Simulation summary

r2SCAN on HSE06 geometries run on bixbyite In2O3 (space group Ia-3), point defect Zn_In, charge +1, spin 1, on the In site with 6 O at a mean 2.19 Å, about C2 symmetry, nucleus: In with 6 O at 2.12 to 2.27 Å, 2.27 Å from the atom with the most spin, mean of 2 alike (remark: a lower, rearranged state exists; the isotropic part lacks core polarization) finished: indium-115 isotropic HFC constant = -27.1 MHz, axial component of the ¹¹⁵In hyperfine tensor, (A∥ − a_iso)/2 = -1.06 MHz